Computed values

- orthorhombic Au3Ag2Ba3 (Cmcm): DFT (r2SCAN) electrons per atom (filled shells, Ba 5p) 6.0, band centre from the Fermi level (filled shells, Ba 5p) -14.18 eV, electrons per atom (filled shells, Ag 4d) 9.9, band centre from the Fermi level (filled shells, Ag 4d) -4.98 eV, electrons per atom (filled shells, Au 5d) 9.8, band centre from the Fermi level (filled shells, Au 5d) -4.43 eV